Relaxed structures from a DFT study of these cases:
- a Si dangling bond (backed by three N) with added CH3 near the interface of Si3N4 on the polar faces of GaN
- a Si dangling bond (backed by three N) near the interface of Si3N4 on the polar faces of GaN

They can include metastable forms and reference structures, such as a clean host or a free molecule. Learned potentials proposed many of the starting structures, and made any amorphous part.

A periodic cell (CGa75H23N146Si50), relaxed in r2SCAN:
295
Lattice="11.4786 0 0 -0.4415 11.4701 0 -0.2932 -0.2245 23.9293" pbc="T T T"
H 5.239 8.218 0.019
H 7.257 10.267 0.03
N 10.158 1.231 0.45
N 0.033 6.629 0.548
N 9.186 4.403 0.689
N 1.68 0.431 0.848
N 6.99 1.955 0.81
N 3.839 2.708 0.843
N 0.768 3.568 0.84
N 6.133 4.941 0.819
N 10.531 9.633 0.794
N 4.297 11.086 0.783
N 3.065 5.781 0.88
N 2.16 8.862 0.856
N 8.303 7.357 0.956
N 5.234 8.117 1.03
N 7.418 10.395 1.018
Ga 8.734 2.496 1.258
Ga 9.228 10.973 1.325
Ga 0.401 1.681 1.364
Ga 5.688 3.148 1.445
Ga 10.952 4.873 1.422
Ga 1.785 7.03 1.376
Ga 10.138 7.838 1.368
Ga 0.83 10.185 1.398
Ga 6.526 0.261 1.451
Ga 3.368 0.901 1.458
Ga 2.588 4.085 1.469
Ga 7.85 5.552 1.48
Ga 4.756 6.259 1.455
Ga 7.001 8.62 1.609
Ga 3.885 9.369 1.562
N 0.352 1.743 3.342
N 8.793 2.504 3.277
N 10.966 4.832 3.344
N 10.106 7.847 3.327
N 9.215 10.939 3.306
N 6.528 0.192 3.409
N 3.469 0.949 3.411
N 5.649 3.251 3.397
N 2.568 4.003 3.414
N 7.875 5.549 3.398
N 4.813 6.313 3.418
N 1.691 7.091 3.364
N 0.806 10.125 3.373
N 7.006 8.614 3.504
N 3.892 9.377 3.469
Ga 1.677 0.452 3.995
Ga 10.089 1.238 3.998
Ga 7.012 1.989 3.973
Ga 3.893 2.733 4.042
Ga 0.801 3.51 4.003
Ga 9.211 4.265 3.992
Ga 6.102 5.024 4.038
Ga 3.019 5.805 3.999
Ga -0.053 6.6 4.027
Ga 8.354 7.332 4.038
Ga 2.105 8.864 4.047
Ga 10.524 9.649 3.988
Ga 7.454 10.432 4.026
Ga 5.223 8.086 4.079
Ga 4.339 11.169 4.081
N 7.005 1.986 5.942
N 9.213 4.274 5.942
N 10.523 9.649 5.946
N 1.683 0.459 5.968
N 10.09 1.224 5.962
N 3.895 2.744 5.99
N 0.805 3.511 5.959
N 6.113 5.031 5.977
N 3.016 5.806 5.961
N -0.07 6.582 5.972
N 8.341 7.343 5.975
N 5.221 8.097 6.01
N 2.119 8.876 5.99
N 7.45 10.418 5.975
N 4.339 11.166 6.02
Ga 6.556 0.211 6.615
Ga 3.438 0.968 6.635
Ga 0.375 1.733 6.63
Ga 8.76 2.492 6.594
Ga 5.669 3.242 6.601
Ga 2.571 4.024 6.61
Ga 10.976 4.788 6.598
Ga 7.882 5.551 6.575
Ga 4.78 6.299 6.609
Ga 1.706 7.085 6.606
Ga 10.101 7.879 6.612
Ga 7.001 8.626 6.587
Ga 3.888 9.374 6.622
Ga 0.801 10.155 6.633
Ga 9.212 10.914 6.62
N 8.755 2.498 8.545
N 10.988 4.791 8.549
N 7.876 5.566 8.509
N 1.712 7.09 8.544
N 6.993 8.629 8.529
N 6.543 0.196 8.573
N 3.438 0.969 8.586
N 0.384 1.73 8.603
N 5.662 3.237 8.55
N 2.571 4.02 8.566
N 4.784 6.289 8.554
N 10.106 7.907 8.559
N 3.886 9.359 8.56
N 0.811 10.153 8.602
N 9.211 10.912 8.578
Ga 9.201 4.302 9.134
Ga -0.059 6.602 9.144
Ga 8.331 7.356 9.126
Ga 5.229 8.084 9.144
Ga 10.082 1.23 9.202
Ga 6.99 1.982 9.195
Ga 3.893 2.752 9.222
Ga 0.828 3.515 9.248
Ga 6.124 5.018 9.161
Ga 3.008 5.802 9.203
Ga 2.128 8.861 9.228
Ga 7.44 10.399 9.194
Ga 4.312 11.143 9.181
Ga 1.701 0.446 9.293
Ga 10.541 9.683 9.292
N 8.341 7.379 11.039
N 10.059 1.245 11.14
N 9.194 4.342 11.056
N 6.137 4.987 11.111
N 3 5.803 11.146
N -0.064 6.636 11.061
N 5.241 8.049 11.079
N 4.27 11.096 11.115
N 6.99 1.964 11.16
N 3.892 2.759 11.175
N 0.821 3.528 11.244
N 2.14 8.835 11.182
N 7.426 10.396 11.16
N 1.714 0.432 11.274
N 10.549 9.746 11.321
Ga 6.471 0.158 11.711
Ga 8.77 2.567 11.701
Ga 10.955 4.869 11.657
Ga 7.866 5.625 11.717
Ga 4.791 6.253 11.703
Ga 10.088 7.9 11.731
Ga 6.994 8.589 11.702
Ga 5.664 3.22 11.776
Ga 1.67 7.052 11.815
Ga 3.927 9.285 11.751
Ga 3.487 0.967 11.867
Ga 0.345 1.713 11.859
Ga 2.597 4.053 11.92
Ga 9.122 11.003 11.873
Ga 0.923 10.106 12.012
H 3.775 1.129 13.45
H 0.197 1.514 13.394
N 6.093 -0.007 13.539
N 8.944 2.952 13.552
N 10.788 5.202 13.587
N 8.076 5.776 13.633
N 5.003 6.1 13.598
N 9.993 7.821 13.627
N 6.979 8.28 13.589
N 1.396 7.127 13.735
N 4.054 8.681 13.739
N 2.943 4.269 13.791
N 9.019 -0.006 13.93
N 5.572 3.134 13.859
H -0.021 4.535 14.006
N 1.56 9.816 13.954
H 6.542 3.382 14.087
Si 9.145 4.574 14.083
Si 8.398 7.418 14.144
H 4.26 9.617 14.123
Si 5.491 7.607 14.188
Si 4.549 4.644 14.347
Si -0.223 6.838 14.262
H 0.428 2.649 14.443
Si 2.376 8.337 14.472
H 9.314 10.965 14.482
Si 5.58 1.325 14.562
Si 6.95 11.177 14.607
Si 8.825 1.714 14.71
N 0.538 3.389 15.142
Si 0.885 10.595 15.247
N 7.243 1.374 15.268
Si 2.162 3.892 15.253
N 1.51 0.802 15.5
N 9.197 4.327 15.749
N 10.66 10.64 15.676
N 3.355 2.728 15.839
N 8.467 7.858 15.848
N 4.646 0.452 15.895
N 10.084 1.831 15.913
N 5.692 7.645 15.898
N 6.579 10.173 15.91
N -0.393 6.788 16.01
N 4.701 4.82 16.076
Si 10.605 3.454 16.171
N 2.793 8.04 16.156
Si -0.112 0.801 16.279
Si 3.011 1.167 16.274
H 9.042 5.117 16.362
N 1.937 5.247 16.373
Si 7.037 8.593 16.422
Si 9.8 7.583 16.893
Si 4.365 7.925 16.879
N 1.283 10.026 16.888
Si 5.265 10.86 16.905
Si 4.526 3.332 16.972
H 6.41 2.056 17.054
Si 0.494 5.747 17.143
Si 3.43 5.379 17.174
Si -0.368 10.194 17.296
N 4.242 9.572 17.51
N 11.072 4.202 17.609
Si 2.505 9.163 17.593
N 5.683 2.353 17.711
H 6.811 6.04 17.823
N 2.59 1.341 17.925
N 10.301 8.911 17.938
N -0.145 0.313 18.001
N 9.395 6.427 18.081
N 4.042 6.686 18.062
N 7.107 8.786 18.127
N 6.853 0.12 18.158
N 3.475 3.994 18.182
H 2.049 0.598 18.34
H 8.75 2.129 18.645
N 0.604 6.739 18.581
Si 7.923 5.981 18.785
Si 2.664 2.722 18.932
Si 7.382 10.372 18.868
Si 10.064 3.879 19.05
Si 5.91 1.266 19.139
N 9.645 2.2 19.125
N 8.356 4.419 19.334
N 2.099 8.845 19.325
Si 10.369 0.681 19.422
Si 10.566 6.504 19.364
N 8.985 10.672 19.502
Si 10.112 9.292 19.641
Si 6.508 8.145 19.666
Si 4.267 6.265 19.764
N 4.972 -0.072 19.939
Si 1.602 7.263 19.935
N 1.291 3.019 19.964
N 3.804 2.298 20.122
N 5.423 4.874 20.105
N 10.927 4.972 20.074
N 7.501 6.88 20.22
N 4.885 7.952 20.158
N 2.567 5.858 20.261
N 9.906 7.764 20.312
N 6.647 9.76 20.303
N 6.398 2.452 20.361
Si 7.122 4.008 20.432
N 2.143 0.311 20.509
Si 1.122 4.647 20.61
N -0.028 9.883 20.598
Si 1.718 10.055 20.579
Si 4.897 3.363 20.747
Si 3.777 0.735 20.793
Si 4.781 9.729 20.777
N 10.991 0.93 21.139
Si 1.133 1.591 21.058
H -0.387 10.694 21.117
Si 8.7 7.375 21.462
H 0.168 8.227 21.522
H 5.889 6.573 21.572
N 0.706 7.362 21.561
N 3.139 9.854 21.667
Si 7.262 10.091 21.908
N 8.363 0.282 22.149
N 7.376 4.252 22.177
N 0.777 4.827 22.322
N 8.218 8.751 22.313
N 4.535 3.609 22.416
N 9.542 6.023 22.363
N 5.529 10.123 22.393
H 7.562 0.822 22.499
N 4.077 0.917 22.472
Si 9.806 1.254 22.504
N 1.683 2.295 22.54
N 10.133 3.028 22.527
C 5.528 6.41 22.561
H 4.479 6.706 22.617
Si -0.163 6.235 22.65
Si 8.975 4.384 22.837
Si 3.438 2.388 23.049
Si 0.39 3.348 23.047
Si 5.807 4.664 22.996
Si 4.049 10.803 22.956
H 6.148 7.053 23.17
H 10.166 9.389 23.702
H 1.944 8.648 23.765
H 7.982 7.29 23.875

A periodic cell (CGa75H23N146Si50), relaxed in r2SCAN:
295
Lattice="11.4786 0 0 -0.4415 11.4701 0 -0.2932 -0.2245 23.9293" pbc="T T T"
H 7.431 10.232 0.021
N 10.162 1.224 0.442
N 0.032 6.624 0.539
N 9.182 4.398 0.686
N 1.686 0.423 0.836
N 6.991 1.943 0.784
N 3.84 2.697 0.84
N 0.771 3.564 0.838
N 6.129 4.936 0.805
N 10.541 9.631 0.8
N 4.282 11.076 0.769
N 3.073 5.777 0.876
N 2.162 8.854 0.854
N 8.304 7.349 0.953
N 5.264 8.118 1.012
N 7.448 10.385 1.017
Ga 8.73 2.493 1.258
Ga 6.538 0.241 1.425
Ga 0.41 1.676 1.361
Ga 5.694 3.149 1.434
Ga 10.951 4.869 1.421
Ga 4.767 6.339 1.42
Ga 1.793 7.023 1.373
Ga 10.13 7.834 1.362
Ga 0.847 10.173 1.403
Ga 9.246 10.967 1.356
Ga 3.367 0.892 1.473
Ga 2.602 4.093 1.473
Ga 7.836 5.553 1.475
Ga 3.939 9.296 1.523
Ga 6.953 8.595 1.598
N 0.356 1.738 3.336
N 8.794 2.498 3.27
N 10.966 4.826 3.34
N 10.111 7.841 3.322
N 9.227 10.941 3.321
N 6.532 0.181 3.386
N 3.47 0.947 3.414
N 5.655 3.239 3.386
N 2.57 3.995 3.413
N 7.875 5.542 3.394
N 4.808 6.294 3.421
N 1.691 7.085 3.361
N 0.808 10.123 3.373
N 7.028 8.615 3.514
N 3.884 9.381 3.46
Ga 1.679 0.446 3.997
Ga 10.095 1.238 4
Ga 7.011 1.977 3.962
Ga 3.898 2.73 4.037
Ga 0.804 3.506 3.998
Ga 9.208 4.262 3.985
Ga 6.097 5.02 4.027
Ga 3.026 5.802 3.991
Ga -0.049 6.596 4.021
Ga 8.356 7.329 4.032
Ga 5.226 8.082 4.032
Ga 2.115 8.861 4.036
Ga 10.53 9.64 3.988
Ga 7.458 10.423 4.02
Ga 4.342 11.154 4.066
N 7.006 1.98 5.934
N 9.213 4.268 5.937
N 10.524 9.644 5.947
N 1.683 0.455 5.968
N 10.093 1.223 5.962
N 3.897 2.74 5.986
N 0.806 3.506 5.955
N 6.115 5.024 5.972
N 3.013 5.801 5.959
N -0.071 6.577 5.968
N 8.345 7.336 5.973
N 5.222 8.093 5.989
N 2.118 8.872 5.986
N 7.452 10.418 5.972
N 4.341 11.164 6.011
Ga 6.557 0.206 6.607
Ga 3.442 0.964 6.625
Ga 0.377 1.731 6.627
Ga 8.76 2.489 6.587
Ga 5.671 3.239 6.592
Ga 2.572 4.022 6.602
Ga 10.976 4.784 6.591
Ga 7.882 5.547 6.566
Ga 4.782 6.3 6.589
Ga 1.707 7.081 6.598
Ga 10.101 7.873 6.606
Ga 6.997 8.62 6.567
Ga 3.892 9.366 6.603
Ga 0.804 10.149 6.628
Ga 9.213 10.91 6.613
N 8.754 2.495 8.54
N 5.662 3.234 8.545
N 10.987 4.788 8.544
N 7.876 5.563 8.504
N 4.783 6.287 8.543
N 1.71 7.087 8.54
N 6.992 8.626 8.517
N 3.886 9.356 8.549
N 6.542 0.194 8.568
N 3.438 0.967 8.581
N 0.384 1.727 8.601
N 2.57 4.016 8.561
N 10.105 7.904 8.556
N 0.811 10.152 8.6
N 9.211 10.91 8.574
Ga 9.199 4.299 9.126
Ga 6.122 5.017 9.148
Ga -0.06 6.599 9.137
Ga 8.328 7.354 9.115
Ga 5.229 8.082 9.129
Ga 10.081 1.227 9.194
Ga 6.988 1.978 9.187
Ga 3.892 2.75 9.211
Ga 0.827 3.514 9.24
Ga 3.009 5.8 9.19
Ga 2.129 8.859 9.216
Ga 7.439 10.394 9.18
Ga 4.311 11.139 9.168
Ga 1.702 0.445 9.286
Ga 10.54 9.68 9.282
N 8.337 7.378 11.032
N 10.057 1.244 11.135
N 9.19 4.34 11.051
N 6.134 4.987 11.101
N 2.997 5.802 11.137
N -0.068 6.634 11.056
N 5.238 8.048 11.069
N 4.268 11.094 11.106
N 6.987 1.961 11.155
N 3.89 2.758 11.168
N 0.817 3.527 11.239
N 2.137 8.834 11.176
N 7.424 10.393 11.15
N 1.716 0.433 11.277
N 10.548 9.745 11.316
Ga 10.951 4.868 11.647
Ga 6.471 0.153 11.699
Ga 8.766 2.565 11.693
Ga 7.862 5.624 11.705
Ga 4.789 6.253 11.69
Ga 10.083 7.899 11.723
Ga 6.99 8.588 11.693
Ga 3.924 9.283 11.738
Ga 5.663 3.222 11.764
Ga 1.667 7.05 11.805
Ga 3.492 0.968 11.851
Ga 0.342 1.713 11.853
Ga 2.593 4.053 11.908
Ga 9.119 11 11.859
Ga 0.92 10.105 12.001
H 3.828 1.146 13.448
H 0.19 1.517 13.389
N 6.083 -0.025 13.526
N 8.935 2.952 13.546
N 10.78 5.201 13.58
N 8.067 5.776 13.625
N 4.995 6.101 13.589
N 9.985 7.821 13.621
N 6.971 8.281 13.585
N 1.389 7.125 13.729
N 4.046 8.678 13.733
N 5.563 3.137 13.847
N 2.934 4.267 13.782
N 9.005 -0.004 13.925
H -0.03 4.535 13.996
N 1.553 9.815 13.95
H 6.533 3.379 14.083
Si 9.136 4.573 14.073
Si 8.389 7.417 14.134
H 4.252 9.617 14.11
Si 5.482 7.607 14.179
Si 4.541 4.643 14.332
Si -0.231 6.837 14.252
H 0.416 2.648 14.431
Si 5.546 1.314 14.528
Si 2.369 8.335 14.463
H 9.3 10.966 14.473
Si 6.937 11.177 14.598
Si 8.805 1.713 14.701
N 0.528 3.384 15.136
Si 2.152 3.89 15.242
Si 0.87 10.59 15.24
N 7.218 1.372 15.251
N 1.493 0.797 15.495
N 9.187 4.327 15.742
N 10.645 10.636 15.669
N 3.343 2.724 15.829
N 8.456 7.856 15.844
N 4.626 0.442 15.881
N 10.065 1.829 15.908
N 5.682 7.646 15.893
N 6.569 10.175 15.908
N -0.402 6.787 16.003
N 4.691 4.819 16.064
Si 10.593 3.451 16.16
N 2.784 8.039 16.152
Si -0.13 0.798 16.268
Si 2.996 1.162 16.262
H 9.035 5.119 16.352
N 1.929 5.245 16.365
Si 7.027 8.593 16.413
Si 9.79 7.578 16.884
Si 4.356 7.922 16.875
N 1.265 10.02 16.884
Si 5.247 10.86 16.889
H 6.392 2.044 17.036
Si 4.516 3.33 16.955
Si 0.486 5.744 17.133
Si 3.422 5.377 17.164
Si -0.385 10.191 17.287
N 4.229 9.572 17.512
N 11.063 4.197 17.6
Si 2.491 9.159 17.58
N 5.671 2.35 17.697
H 6.801 6.042 17.817
N 2.574 1.33 17.915
N 10.28 8.911 17.931
N -0.165 0.307 17.997
N 9.388 6.423 18.075
N 4.037 6.681 18.059
N 7.094 8.791 18.125
N 6.823 0.122 18.156
N 3.468 3.991 18.171
H 2 0.602 18.311
H 8.747 2.127 18.625
N 0.598 6.739 18.57
Si 7.915 5.977 18.777
Si 2.663 2.714 18.916
Si 7.359 10.379 18.855
Si 10.056 3.877 19.041
Si 5.888 1.28 19.132
N 9.633 2.197 19.121
N 8.35 4.419 19.329
N 2.094 8.842 19.322
Si 10.356 0.68 19.419
Si 10.563 6.495 19.355
N 8.961 10.669 19.512
Si 10.094 9.283 19.631
Si 6.507 8.147 19.66
Si 4.26 6.247 19.76
Si 1.594 7.255 19.928
N 4.971 -0.103 19.971
N 1.308 3.011 19.966
N 3.84 2.27 20.071
N 5.419 4.867 20.096
N 10.928 4.963 20.063
N 4.876 7.956 20.142
N 7.493 6.882 20.213
N 2.561 5.851 20.25
N 9.902 7.754 20.302
N 6.62 9.775 20.303
N 6.403 2.446 20.356
Si 7.123 4.004 20.435
N 2.132 0.304 20.504
Si 1.121 4.64 20.607
N -0.05 9.882 20.585
Si 1.688 10.048 20.565
Si 4.897 3.355 20.74
Si 4.725 9.694 20.714
Si 3.762 0.73 20.777
N 10.98 0.925 21.136
Si 1.122 1.588 21.057
H -0.407 10.696 21.104
Si 8.704 7.351 21.452
H 0.157 8.216 21.513
H 5.934 6.615 21.612
N 0.702 7.355 21.55
N 3.115 9.837 21.665
Si 7.348 10.099 21.853
N 8.349 0.283 22.156
N 7.368 4.258 22.17
N 0.775 4.82 22.313
N 8.233 8.75 22.285
N 4.524 3.591 22.401
N 9.541 6.015 22.351
N 5.497 10.01 22.431
N 4.069 0.914 22.453
Si 9.809 1.258 22.519
N 1.68 2.286 22.535
N 10.131 3.026 22.52
C 5.443 6.4 22.535
H 4.371 6.595 22.465
H 7.564 0.791 22.588
Si -0.161 6.228 22.655
Si 8.966 4.379 22.841
Si 0.39 3.346 23.05
Si 5.787 4.676 22.991
H 5.423 9.13 22.975
Si 3.934 10.808 22.967
Si 3.43 2.389 23.054
H 5.815 7.089 23.281
H 10.184 9.4 23.708
H 1.939 8.62 23.763
H 7.948 7.253 23.872

A periodic cell (CGa75H23N146Si50), relaxed in HSE06:
295
Lattice="11.4786 0 0 -0.4415 11.4701 0 -0.2932 -0.2245 23.9293" pbc="T T T"
H 5.24 8.203 0.017
H 7.256 10.261 0.025
N 10.155 1.227 0.444
N 0.025 6.627 0.536
N 9.181 4.4 0.68
N 6.987 1.951 0.824
N 3.835 2.705 0.834
N 0.763 3.565 0.831
N 6.129 4.94 0.809
N 10.527 9.63 0.797
N 4.294 11.079 0.771
N 1.676 0.427 0.862
N 3.059 5.777 0.894
N 2.155 8.859 0.857
N 8.299 7.355 0.952
N 5.232 8.11 1.027
N 7.414 10.389 1.012
Ga 8.732 2.493 1.253
Ga 9.223 10.969 1.324
Ga 6.522 0.254 1.447
Ga 0.397 1.68 1.36
Ga 5.683 3.147 1.438
Ga 10.948 4.87 1.411
Ga 1.776 7.027 1.373
Ga 10.133 7.835 1.366
Ga 0.825 10.181 1.403
Ga 3.368 0.897 1.451
Ga 2.583 4.079 1.465
Ga 7.845 5.549 1.471
Ga 4.753 6.255 1.454
Ga 6.998 8.616 1.607
Ga 3.883 9.364 1.556
N 0.346 1.74 3.338
N 8.79 2.501 3.274
N 10.961 4.829 3.335
N 10.101 7.842 3.325
N 9.21 10.936 3.305
N 6.524 0.186 3.406
N 3.467 0.945 3.406
N 5.644 3.248 3.392
N 2.563 3.997 3.409
N 7.871 5.544 3.391
N 4.809 6.308 3.417
N 1.684 7.087 3.361
N 0.801 10.121 3.374
N 7.002 8.61 3.502
N 3.889 9.373 3.463
Ga 1.673 0.449 3.988
Ga 10.085 1.235 3.995
Ga 7.007 1.985 3.964
Ga 3.889 2.728 4.037
Ga 0.795 3.507 3.998
Ga 9.207 4.262 3.986
Ga 6.098 5.019 4.034
Ga 3.014 5.801 3.99
Ga -0.059 6.595 4.022
Ga 8.349 7.326 4.034
Ga 2.102 8.859 4.043
Ga 10.518 9.645 3.986
Ga 7.449 10.428 4.024
Ga 5.218 8.082 4.075
Ga 4.335 11.164 4.077
N 7 1.981 5.936
N 9.208 4.269 5.937
N 10.517 9.644 5.944
N 1.678 0.454 5.962
N 10.084 1.219 5.958
N 3.891 2.739 5.985
N 0.799 3.507 5.954
N 6.108 5.026 5.973
N 3.011 5.801 5.955
N -0.076 6.577 5.968
N 8.336 7.338 5.972
N 5.217 8.092 6.007
N 2.115 8.871 5.986
N 7.445 10.413 5.972
N 4.334 11.161 6.016
Ga 6.551 0.206 6.61
Ga 3.434 0.963 6.629
Ga 0.371 1.728 6.623
Ga 8.755 2.488 6.588
Ga 5.665 3.237 6.595
Ga 2.566 4.019 6.603
Ga 10.971 4.783 6.594
Ga 7.877 5.546 6.571
Ga 4.774 6.294 6.604
Ga 1.701 7.079 6.601
Ga 10.095 7.873 6.608
Ga 6.996 8.621 6.584
Ga 3.883 9.368 6.618
Ga 0.796 10.15 6.626
Ga 9.207 10.909 6.617
N 8.749 2.493 8.539
N 5.657 3.232 8.545
N 10.982 4.786 8.544
N 7.871 5.56 8.506
N 4.778 6.283 8.55
N 1.706 7.084 8.54
N 6.987 8.624 8.526
N 6.538 0.191 8.568
N 3.434 0.963 8.581
N 0.378 1.725 8.595
N 2.567 4.015 8.56
N 10.1 7.901 8.555
N 3.881 9.353 8.556
N 0.805 10.146 8.595
N 9.205 10.906 8.575
Ga 9.196 4.296 9.129
Ga -0.064 6.596 9.14
Ga 8.325 7.35 9.122
Ga 5.224 8.078 9.14
Ga 10.077 1.225 9.194
Ga 6.984 1.977 9.189
Ga 3.887 2.746 9.215
Ga 0.823 3.51 9.24
Ga 6.118 5.012 9.157
Ga 3.003 5.796 9.198
Ga 2.122 8.856 9.221
Ga 7.434 10.393 9.191
Ga 4.308 11.137 9.177
Ga 1.696 0.439 9.283
Ga 10.536 9.676 9.286
N 8.334 7.372 11.035
N 10.053 1.24 11.133
N 9.189 4.335 11.052
N 6.132 4.979 11.107
N 2.994 5.799 11.142
N -0.071 6.629 11.057
N 5.236 8.041 11.076
N 4.268 11.087 11.112
N 6.984 1.959 11.154
N 3.886 2.752 11.168
N 0.817 3.524 11.234
N 2.134 8.829 11.176
N 7.419 10.39 11.159
N 1.707 0.424 11.261
N 10.542 9.739 11.316
Ga 6.466 0.155 11.709
Ga 8.764 2.56 11.696
Ga 10.951 4.863 11.651
Ga 7.862 5.617 11.712
Ga 4.787 6.245 11.7
Ga 10.08 7.892 11.727
Ga 6.988 8.581 11.7
Ga 3.92 9.276 11.743
Ga 0.342 1.708 11.844
Ga 5.656 3.213 11.77
Ga 1.663 7.048 11.811
Ga 3.48 0.958 11.858
Ga 2.594 4.048 11.913
Ga 9.117 10.998 11.862
Ga 0.917 10.101 12.003
H 3.739 1.114 13.442
H 0.197 1.509 13.386
N 6.094 0.011 13.541
N 8.94 2.947 13.546
N 10.787 5.193 13.583
N 8.074 5.765 13.627
N 5.002 6.086 13.595
N 9.982 7.808 13.622
N 6.971 8.266 13.587
N 1.384 7.128 13.73
N 4.045 8.669 13.733
N 2.936 4.267 13.788
N 9.014 -0.001 13.932
N 5.563 3.124 13.863
N 1.552 9.812 13.949
H -0.027 4.529 14.005
H 6.532 3.378 14.086
Si 9.146 4.567 14.074
Si 8.389 7.405 14.141
H 4.254 9.601 14.119
Si 5.483 7.595 14.182
Si 4.538 4.634 14.348
Si -0.232 6.83 14.256
H 0.434 2.642 14.452
Si 2.367 8.335 14.468
H 9.308 10.973 14.484
Si 5.591 1.334 14.573
Si 6.947 11.185 14.609
Si 8.829 1.715 14.71
N 0.539 3.386 15.144
Si 0.885 10.593 15.245
N 7.247 1.375 15.276
Si 2.16 3.897 15.255
N 1.512 0.798 15.501
N 9.197 4.319 15.74
N 10.663 10.644 15.67
N 3.352 2.733 15.835
N 8.458 7.851 15.844
N 4.647 0.463 15.892
N 10.09 1.83 15.906
N 5.685 7.643 15.892
N 6.573 10.174 15.904
N -0.405 6.781 16.004
N 4.687 4.819 16.075
Si 10.605 3.453 16.164
N 2.788 8.039 16.152
Si -0.106 0.8 16.275
Si 3.012 1.172 16.271
H 9.04 5.106 16.353
N 1.927 5.247 16.376
Si 7.029 8.591 16.411
Si 9.793 7.578 16.887
Si 4.361 7.926 16.873
N 1.278 10.023 16.883
Si 5.262 10.863 16.9
Si 4.514 3.332 16.973
H 6.395 2.048 17.052
Si 0.478 5.745 17.14
Si 3.419 5.381 17.173
Si -0.372 10.194 17.289
N 4.233 9.574 17.496
N 11.061 4.207 17.604
Si 2.501 9.159 17.582
N 5.668 2.347 17.706
H 6.805 6.046 17.824
N 2.583 1.349 17.918
N 10.295 8.908 17.926
N -0.147 0.31 17.995
N 9.392 6.424 18.078
N 4.035 6.689 18.057
N 7.098 8.787 18.119
N 6.837 0.12 18.154
N 3.472 3.998 18.185
H 2.043 0.605 18.331
N 0.595 6.74 18.572
H 8.742 2.136 18.67
Si 7.921 5.983 18.783
Si 2.664 2.722 18.932
Si 7.371 10.373 18.857
Si 10.06 3.885 19.043
Si 5.892 1.269 19.134
N 9.65 2.205 19.117
N 8.353 4.422 19.332
N 2.097 8.841 19.314
Si 10.368 0.682 19.415
Si 10.561 6.507 19.361
N 8.978 10.674 19.486
Si 10.104 9.294 19.626
Si 6.503 8.144 19.657
Si 4.261 6.266 19.757
N 4.968 -0.074 19.933
Si 1.594 7.261 19.921
N 1.294 3.024 19.962
N 3.807 2.288 20.114
N 5.418 4.875 20.107
N 10.926 4.974 20.068
N 7.494 6.879 20.215
N 4.881 7.953 20.15
N 6.393 2.459 20.349
N 2.561 5.86 20.252
N 9.896 7.769 20.304
N 6.642 9.759 20.293
Si 7.111 4.018 20.425
N 2.136 0.312 20.497
Si 1.12 4.653 20.603
N -0.03 9.884 20.575
Si 1.715 10.055 20.561
Si 4.894 3.358 20.742
Si 3.77 0.724 20.79
Si 4.779 9.734 20.766
Si 1.131 1.595 21.05
N 10.99 0.929 21.134
H -0.387 10.695 21.094
N 0.69 7.354 21.538
Si 8.69 7.375 21.452
H 0.147 8.215 21.488
H 5.871 6.573 21.561
N 3.138 9.867 21.648
Si 7.259 10.089 21.896
N 8.367 0.274 22.146
N 7.371 4.251 22.169
N 0.771 4.825 22.314
N 8.206 8.746 22.306
N 4.532 3.601 22.41
N 9.534 6.021 22.352
N 5.526 10.127 22.378
H 7.564 0.819 22.476
N 4.068 0.914 22.467
Si 9.806 1.25 22.502
N 1.679 2.295 22.533
N 10.129 3.023 22.524
Si -0.175 6.229 22.635
C 5.515 6.405 22.553
H 4.465 6.692 22.619
Si 8.97 4.381 22.83
Si 4.048 10.803 22.944
Si 3.432 2.385 23.04
Si 0.383 3.346 23.038
Si 5.803 4.66 22.984
H 6.139 7.044 23.164
H 10.163 9.387 23.708
H 1.934 8.648 23.768
H 7.98 7.29 23.873
